Calculated properties

Crystal; Space group; Case; Method; Remark; Result
amorphous AlOF; -; ligand transfer F* + SiHCl(CH3)2 → H* + SiFCl(CH3)2, which hands H to a top Al atom (originally bonded to 4 F and 2 O), 1.39 nm² cell; rev-vdW-DF2//r2SCAN+rVV10; "not checked against measurements; includes a rearrangement after desorption; one site of one small amorphous model; the starting site has a lower form"; desorption energy of the gaseous reaction product -0.25 eV
MoSi2; No. 180; decohesion between adjacent (10-11) planes, C40, cut sharing the atoms of one plane between the two halves, Si outermost on each; RPBE on rescaled r2SCAN geometries; "not checked against measurements; may be of another magnetic state; treated as a metal, though r2SCAN gives it a small gap"; relaxed W_sep (1×1 cell, total for the two surfaces) 3.74 J/m^2
pristine wurtzite ZnO(10-10); -; "surface Zn atom (bonded to 3 O, and to F of the adsorbate; level with the adsorbate-free surface's top heavy atom; Zn-O 1.89 to 2.02 Å, Zn-adsorbate F 2.07 Å) beside reacted HF (split into F (on Zn) and H (on O)), surface concentration Γ = 0.75 nm⁻²"; HSE06 ΔSCF on r2SCAN+rVV10 geometries; "its lab check passed, but had no case like this; its calibration, in a metal, may not carry over; other products may be lower"; binding energy Eb of the zinc 2p3/2 level with respect to the vacuum level of the surface without adsorbates (calibrated to one measured line) 1026.49 eV
Co atom dissolved interstitially in amorphous WO3; -; EF − E_VBM = Eg/2; PBEsol on r2SCAN geometries; "not checked against measurements; a learned potential made the glass"; thermodynamically stable charge state 2 e
V_O with 2 added H near the a-SiO2/a-InGaZnO4 interface; -; within non-crystalline InGaZnO4, 2.2 Å from interface no. 2; DFT (r2SCAN); "one site in one model; shallow levels aren't counted; the passivant doesn't stay bonded at the defect; a nearby site is lower; a lower state of another sort isn't counted; includes a wider rearrangement of the stack"; stable charge q between the valence and conduction band edges of a-InGaZnO4 4 e
diamond cubic Si; Fd-3m; Ga on Si's site next to S on Si's site, charge 0, spin 1/2, about C3v symmetry, nucleus: S with 3 Si at 2.39 to 2.40 Å and 1 Ga at 2.59 Å, part of the defect, 2.39 Å from the atom with the most spin; hybrid DFT (HSE06); "probably depends on the cell's size; the isotropic part lacks core polarization"; "isotropic ³³S hyperfine constant 240 MHz; anisotropic ³³S hyperfine parameter b (A∥ = a + 2b) 2.72 MHz"
zincblende GeSi; -; substitutional manganese on the silicon site (MnSi), an ordered alloy, charge +1, spin 1, about Td symmetry, nucleus: Si with 4 Ge at 2.40 Å, 7.86 Å from the atom with the most spin, mean of 12 alike; r2SCAN on HSE06 geometries; may be spin-contaminated; net unpaired spin inside the atomic Voronoi polyhedron -0.011 electrons
bare monoclinic ZrO2(-111); -; recoil ejection of O from the surface, kick 50° from the outward normal at a random open azimuth to the O atom, which has 2 O-Zr bonds to the surface and is outermost, 1.33 nm² cell at 0 K; r2SCAN+rVV10 on r2SCAN geometries; not checked against measurements; rigid dissociation energy for loss of neutral O (no atoms relaxed) 9.51 eV